First-principles data

B2GP-PLYP-D3(BJ)//ωB97X-D3(BJ) gives e + InCl3(CO) → Cl + InCl2(CO)+ + 2e (dissociative ionization, gas phase) (remark: not checked against measurements) a reaction threshold energy from thermochemistry at 0 K of 11.40 eV.
PBE0-D3(BJ) predicts that the gas-phase reaction SeMe(CF3) → SeMe + CF3 has an initial-state Se-C bond length for the ligand that is lost of 1.949 Å, a total WMBO to the leaving ligand of 0.96, a relaxed force constant (1/compliance constant) of the scissile bond of 260 N/m, a net charge on the dissociating ligand in the undissociated reactant from Bader analysis of -0.25 e and an electronic dissociation energy to frozen fragments of 291 kJ mol⁻¹.
r²SCAN+rVV10 predicts that Ru_5 cluster adsorbed on bare tetragonal W2N(001) adopting the β-Mo2N structure (most favorable adsorption geometry found, cluster unreacted with the surface) (remark: this method missed its lab check; a larger cell may hold a lower, longer shape; rests on an intact structure that is metastable against reacting with the surface; the slab's magnetism may be an artefact; the surface is metastable, as it has a lower form) has an Eb/n relative to isolated adatoms (positive = attractive) of 0.31 eV, an E_detach (one atom to an isolated adatom) of 0.81 eV, a formation energy per atom relative to the bulk metal of 0.74 eV, a binding energy per atom relative to free atoms (positive = bound) of 5.93 eV and a fragmentation energy into adsorbed clusters of 3 and 2 atoms of 1.49 eV.
PBEsol predicts that monoclinic (P21/c) ZrO2 with Ba on 3.12% of the cation sites and Nb on 6.25% of the cation sites (stress-free, one quasi-random Zr29Nb2BaO64 cell) (remark: not checked against measurements) has a mean optical dielectric constant of 5.43.
HSE06 (partly with r²SCAN force constants) + T-matrix and Boltzmann transport predicts that Li_i in GaN (+1 charge state, excluding phonon scattering by free carriers, isotropic average) (remark: the same calculation in r2SCAN missed its lab check on dopants that give free carriers; the defect's scattering is probably a little low) has a concentration of defects at which the phonon thermal conductivity at 300 K falls by 10% of 1.5e+19 cm^-3 and a concentration of defects at which the phonon thermal conductivity at 300 K falls by 50% of 3.6e+20 cm^-3.
r2SCAN predicts that Co solute atom at the Σ3 (111) symmetric tilt grain boundary about [1-10] in fcc Rh (substitutional at a Rh site 2.2 Å from the GB plane, one solute per 0.75 nm²) (remark: this method missed its lab check) has a solute segregation energy, referenced to a substitutional site in bulk Rh (negative values favour segregation) of -0.06 eV.
HSE06 predicts that the (P_Si–Ge_Si) defect complex in α-quartz O2Si in P3221 (charge 0, spin 1/2, about C1 symmetry, nucleus: Ge with 4 O at 1.78 to 2.12 Å, part of the defect and with the most spin) (remark: this charge is never the stable one) has a ⁷³Ge NQCC (eQV_zz/h) of 39.3 MHz, an electric field gradient asymmetry parameter of 0.21, a spin density integrated over the atom's Voronoi cell of 0.495 electrons, a s-orbital spin population in the atom's PAW sphere of 0.240 electrons, a PAW-sphere p spin population of the atom of 0.129 electrons and a d-orbital spin population in the atom's PAW sphere of 0.006 electrons.
DD-r²SCAN predicts that La_Hf in monoclinic HfO2 in P21/c (μ_tot(q = +1) = 2 μB, μ_tot(q = 0) = 1 μB) (remark: the same atoms are lower as another defect; the host itself traps this carrier about as well) has a (+/0) charge transition level above the VBM of 0.77 eV and a (+/0) charge transition level below the CBM of 5.81 eV.
HISS predicts that Fe_In in InP (μ_tot(q = 0) = 5 μB, μ_tot(q = -1) = 4 μB) (remark: this level is far from its measurements) has a mass-weighted lattice relaxation ΔQ between the 0 and -1 charge states of 1.36 amu^½ Å and a peak atomic displacement for the 0/-1 charge-state pair of 0.05 Å.
rev-vdW-DF2 gives the TS for H penetration into the Ni/Si-terminated NiSi(010) surface (axes b < a < c, 1.7 H atoms/nm², between its most stable site up to 2.15 Å deep and that 2.15 to 4.3 Å deep) a vertical offset of H above the highest atoms of the clean substrate of -2.38 Å, a nearest-neighbor H–Ni distance of 1.56 Å, a nearest-neighbor H–Si distance of 1.84 Å and a q_Bader(H) of -0.31 e.
rev-vdW-DF2 predicts that an adatom of Mo on free-standing monolayer 2H-WS2 (remark: the same atoms are lower as another defect; such values missed their lab check) has a (+/0) charge transition level above the VBM of 1.06 eV, a (+/0) charge transition level below the CBM of 0.81 eV, a charge-state transition energy E(+1/0) on the absolute vacuum scale of -4.87 eV, a (0/-) charge transition level above the VBM of 1.56 eV, a (0/-) charge transition level below the CBM of 0.30 eV and a charge-state transition energy E(0/-1) on the absolute vacuum scale of -4.37 eV.
transition-state theory on r²SCAN+rVV10 (no better than guessing on published processes) predicts that the initial uptake of bis(ethylcyclopentadienyl)ruthenium after the inhibitor butanethiol (100 Pa; a full layer wherever it stays) on bare Cu(111) versus methylated amorphous SiO2 (a model of SiOCH), with 2.8 Si-CH3 and 1.4 OH per nm² (precursor at 10 Pa) (remark: this method missed its lab check on sticking probabilities; first steps on ideal surfaces, not a film's selectivity; one patch of a glass that a learned potential made; the slab may have a lower form; this approach missed its lab check on selectivity; uptake on Cu(111) is rough; uptake on SiOCH may be too high) has a log10 of the Cu(111)/SiOCH uptake rate ratio at 250 °C of -14.1.
RPBE//r²SCAN+rVV10 predicts that the etch reaction LaCl3(s) + 2 pyridine(g) → LaCl3(py)2(g) (py = pyridine) of LaCl3 (bulk) in P63/m (remark: only r2SCAN+rVV10 has a lab check's verdict) has an energy change of the overall reaction per etched atom of -0.22 eV.
PBE0-D3(BJ) predicts that gaseous AlF3(NHMe2) has a central-atom-to-ligand Al-F distance of 1.660 Å, a central-atom-to-ligand Al-N distance of 1.980 Å, a central Al atomic charge from intrinsic atomic orbitals of 1.62 e and a Bader charge of the central Al atom of 2.56 e.
r²SCAN+rVV10 predicts that isolated Bi atom on a suspended pristine 1H-MoTe2 monolayer (at its adsorption site) has a q_Bader(Bi) of 0.08 e, a m_Hirshfeld(Bi) of 2.37 Bohr magnetons, a total magnetization of 3 Bohr magnetons and a distance of closest approach between Bi and Te atoms of 3.57 Å.
r2SCAN gives Ti_Al in monoclinic Al3N4Y in Cm (atomically ordered alloy, substitution at the 2a Wyckoff site, 4 neighbouring N atoms, average site–N distance 1.95 Å) a net atomic charge of Ti from Bader analysis, defect charge state +1 of 2.03 e.
HSE06 on r²SCAN geometries gives an In atom (bonded to 5 O; 3.88 Å from the defect) at interstitial H (charge -1; as a hydroxyl; nearest metals In at 2.4 Å, In at 2.4 Å, In at 2.5 Å, In at 2.9 Å and Ga at 3.0 Å) in amorphous indium gallium zinc oxide with an atomic ratio of In:Ga:Zn = 4:1:1 (remark: such values missed their lab check, which had only other elements; a learned potential made the glass; metals trap two of the electrons, and in HSE06 such forms are almost never as stable as charge +1; includes a lasting rearrangement of the glass) a C_Q (e²qQ/h) of ¹¹⁵In of 140 MHz.
PBEsol + Landauer transport predicts that the MnP-type NiSi(010) / CsCl-type NiAl(110) junction (lower crystal first, 3:8 ratio of surface cells, max. strain 2.8%, 6° between close-packed directions of adjacent crystals) (remark: the same calculation in r2SCAN missed its lab check on sharp joins of pure metals; an idealized interface; a lower structure may exist) has a resistance–area product (RA) of 1.30 fΩ m², a mode-averaged reflection probability of electrons injected from the bottom NiSi electrode of 37.4 %, a mean electron reflection probability for incidence from the upper NiAl of 63.1 % and an area-normalized Landauer conductance of 0.3876 ×10¹⁵ S/m².
r²SCAN with HSE06 band edges gives Cr on C's site in 3C-SiC in F-43m (remark: less sure for a partly filled d or f shell; this method missed its lab check) a (2+/+) charge transition level above the VBM of 0.76 eV, a (2+/+) charge transition level below the CBM of 1.47 eV, a (+/0) charge transition level above the VBM of 2.14 eV and a (+/0) charge transition level below the CBM of 0.09 eV. When SiC (4H, P63mc) is measured, the defect level below the conduction band is 0.74 eV (for Cr, donor) and the defect level below the conduction band is 0.74 eV (for Cr, donor, deeper level).
r²SCAN+rVV10 predicts that Mo(CO)6(ads) on bare cubic-phase TaN(100), distorted (associative (non-dissociative) adsorption at 0.65 nm⁻²) (remark: a lower magnetic state wasn't used; the thin slab distorts; the surface is metastable, as it has a lower form) has a distortion energy of the surface on adsorption of 3.16 eV, an adsorbate deformation energy of 4.03 eV, an interaction energy (E_int) of the distorted fragments, adsorbate and surface of -10.67 eV and a change in nonlocal dispersion energy on adsorption of -0.95 eV.
ωB97M-V/SMD//B3LYP-D4 predicts that the aqueous cleavage of the Ge-O bond of Ge(OH)F2-OGe(OH)3 (a cluster model of GeO2) by water (3 further explicit waters, in pure water, associative path) (remark: this method missed its lab check; in ωB97M-V/SMD it lies below a neighboring minimum, so is no barrier from that side) has a free energy of the H-transfer transition state TS3 relative to the isolated reactants at 25 °C of 1.1 kJ mol⁻¹ and a ΔG(TS4) vs. separated reactants (H transfer, 25 °C) of 6.7 kJ mol⁻¹.
PBE0-D3(BJ)/SMD//B3LYP-D4 predicts that the cleavage of the Ge–O bond by HCl in water for the GeF3-OGe(OH)3 cluster model of GeO2 (associative reaction path, 1 M etchant as a preformed complex, 3 added explicit waters) (remark: this method missed its lab check; no saddle was found, so a constrained structure stands in for it) has an activation free energy from the separated reactants to the first transition state (Ge–O bond formation) at 25 °C of 10.6 kJ mol⁻¹.
r²SCAN-D4//ωB97X-D3(BJ) predicts that the reaction InBr3(C2H4)(g) + e⁻ → InBr3⁻(g) + C2H4(g) (remark: not checked against measurements) has a reaction threshold energy from thermochemistry at 0 K of -2.01 eV.
HSE06 on r²SCAN+rVV10 geometries gives ZrO2:Be (9.38 cat%) in the monoclinic P21/c phase with compensating V_O on 4.69% of sites (zero stress, one Zr29Be3O61 special quasirandom structure (SQS)) (remark: not checked against measurements) a calculated bandgap energy (counting any defect levels) of 5.03 eV.
LAK on r²SCAN geometries gives an O atom (neighbours Zn at 1.89 Å (which has 3 O), Zn at 1.99 Å (3 O), Zn at 1.99 Å (4 O), Zn at 2.05 Å (4 O); 2.97 Å from the defect) at an O vacancy (charge +1; the missing O was bonded to 5 Zn; nearest metals Zn at 2.2 Å, Zn at 2.2 Å, Zn at 2.3 Å, Zn at 2.4 Å and Zn at 2.7 Å) in amorphous Ga-Zn oxide (Ga:Zn = 1:5) (remark: not checked against measurements; a learned potential made the glass; it may ionize in a larger cell; this form is never the stable one in HSE06) an A_iso(¹⁷O) of -78.0 MHz, a principal ¹⁷O hyperfine coupling constant of smallest magnitude of -69.0 MHz, a ¹⁷O HFC tensor principal value of intermediate magnitude of -69.0 MHz and a principal ¹⁷O HFCC (largest in magnitude) of -96.0 MHz.
r²SCAN with semicore states predicts that an In atom (bonded to 6 O at 2.05 to 2.50 Å) in amorphous indium gallium zinc oxide with an atomic ratio of In:Ga:Zn = 2:3:1 (non-defective cell, melt-quench realization 1) (remark: such values missed their lab check, which had only other elements; a learned potential made the glass) has a C_Q (e²qQ/h) of ¹¹⁵In of 358 MHz.
r2SCAN gives bulk InP (F-43m) in which Te substitutes for 6.25% of the P (N_Te = 1.2×10²¹ cm⁻³) (periodic neutral dopants, pristine r2SCAN+rVV10 cell) (remark: the same calculation in HSE06 missed its lab check) a relative change in optical effective mass due to spin-orbit coupling for the undoped host with rigid bands at the same electron density of 0.0 %.
HSE06 gives gadolinium-doped wurtzite GaN (16.7% of cation sites) (zero stress, one Ga40Gd8N48 special quasirandom structure (SQS)) (remark: the same calculation in r2SCAN+rVV10 missed its lab check) a basal-plane high-frequency permittivity ε∞,11, 3 ∥ c of 5.49 and an ε∞ (E ∥ c) of 5.58.
r²SCAN+rVV10 predicts that a 5-atom Mo cluster on bare WC(0001), ending in W (unreacted with the surface) (remark: this method missed its lab check) has an energy of the heaped or upright form less the flat-lying form of 1.24 eV.
ωB97M(2)//PBE0-D3(BJ) predicts that the gas-phase reaction SeBr → Se + Br has a bond dissociation enthalpy at 298 K of 222.8 kJ mol⁻¹.
ωB97M-V//ωB97X-D3(BJ) predicts that gaseous IrO(OH)2⁺ (cation of: dihydroxooxoiridium) has a spin degeneracy of the electronic ground state of 1.
B2GP-PLYP-D3(BJ)//ωB97X-D3(BJ) gives the gas-phase dissociative electron attachment e⁻ + Ga(OAc)2 → Ga(OAc) + OAc⁻ (remark: not checked against measurements) a reaction threshold energy from thermochemistry at 0 K of -0.82 eV.